compound  symmetry  system  method  ionization potential [eV]
BTON  P4/mmm, No. 123  (201) surface plane  r2SCAN+rVV10  4.59
Cd2HgCl6  R-3m, No. 166  (0001) surface plane  r2SCAN+rVV10  7.93
sodium tetrasilicate  C2, No. 5  (001) surface plane  r2SCAN+rVV10  6.10
InBeF3  Pnma, No. 62  (001) surface plane  r2SCAN+rVV10  6.02